Ta5GaB2 in Fmmm by rev-vdW-DF2 => density of electronic states g(E) within roughly 0.4 eV on either side of the Fermi level 0.468 states/eV per atom
RuZr6Te2 in No. 189 by HSE12s => density of electronic states g(E) within roughly 0.4 eV on either side of the Fermi level 0.586 states/eV per atom, polycrystalline shear modulus in the Voigt-Reuss-Hill approximation 69.11 GPa, E_VRH 175.5 GPa, elastic stiffness c11 214.6 GPa, elastic stiffness c12 88.54 GPa, elastic stiffness c13 85.69 GPa
TiZr2Hf3N6 in No. 164, C_N center (site 2 of 3), 1/24 substitution by r2SCAN+D3(BJ) => density of electronic states g(E) within roughly 0.4 eV on either side of the Fermi level 0.316 states/eV per atom
GaCo2Fe in No. 225, Cr_Fe center, 12.5% Cr doping by r²SCAN => density of electronic states g(E) within roughly 0.4 eV on either side of the Fermi level 0.475 states/eV per atom, near-E_F spin polarization -3.97 %, total spin magnetic moment of the cell 39.14 μ_B, maximum atom-resolved spin moment 2.904 μ_B
Pd9Ta2Te in No. 123, neutral O_i center, 24-atom host supercell by r²SCAN => density of electronic states g(E) within roughly 0.4 eV on either side of the Fermi level 0.395 states/eV per atom
PtTi3Se6 in No. 148, neutral V_Ti center (site 2 of 2), 30-atom host supercell by r2SCAN+SOC => density of electronic states g(E) within roughly 0.4 eV on either side of the Fermi level 0.511 states/eV per atom
Al4Mo11Nb in No. 38, neutral Nb_Mo center (site 1 of 6), 32-atom host supercell by rev-vdW-DF2 => density of electronic states g(E) within roughly 0.4 eV on either side of the Fermi level 0.427 states/eV per atom
NbZrCN in No. 156, O_N center, 25% O doping by GGA-PBEsol => density of electronic states g(E) within roughly 0.4 eV on either side of the Fermi level 0.307 states/eV per atom
Rh2CoS4 in No. 227 by HSE => density of electronic states g(E) within roughly 0.4 eV on either side of the Fermi level 0.505 states/eV per atom
Pd2CaSiP in No. 107 by TM => density of electronic states g(E) within roughly 0.4 eV on either side of the Fermi level 0.436 states/eV per atom
La4PoTe3 in Pm-3m, neutral Te vacancy, 32-atom cell by HSE => density of electronic states g(E) within roughly 0.4 eV on either side of the Fermi level 0.588 states/eV per atom
Pt9FeCr2 in No. 123, neutral V_Fe center, 48-atom host supercell by GGA-PBEsol => density of electronic states g(E) within roughly 0.4 eV on either side of the Fermi level 1.092 states/eV per atom, near-E_F spin polarization 35.65 %, total spin magnetic moment of the cell 34.15 μ_B, maximum atom-resolved spin moment 3.338 μ_B
ordered SrMg0.8Zn0.2 in No. 123, Ga_Zn center, 1/4 substitution by r²SCAN => density of electronic states g(E) within roughly 0.4 eV on either side of the Fermi level 0.798 states/eV per atom
ordered Hf2Te0.5S0.5 in No. 38 by GGA-PBEsol => density of electronic states g(E) within roughly 0.4 eV on either side of the Fermi level 0.429 states/eV per atom
OsScGe in No. 189, As_Ge center (next to 6 Os and 3 Sc), 1/9 substitution by HSE => density of electronic states g(E) within roughly 0.4 eV on either side of the Fermi level 0.210 states/eV per atom
TiZr2C3 in No. 139, vanadium atom occupying a titanium lattice site, 1/5 substitution by r2SCAN+SOC => density of electronic states g(E) within roughly 0.4 eV on either side of the Fermi level 0.182 states/eV per atom